First-principles data

Crystal; Symmetry; Theory; Remark; Elastic stiffness constant C44 [GPa]; Hill-averaged Poisson ratio; Aggregate compressional wave velocity V_P [km/s]; Shear sound speed (polycrystalline) [km/s]; Elastic Debye temperature θ_D [K]
Ba4MoWCr2O12; I4/mmm; MACE-MPA-0 (machine-learned potential); not the ground state; 83.45; 0.268; 5.859; 3.298; 456.0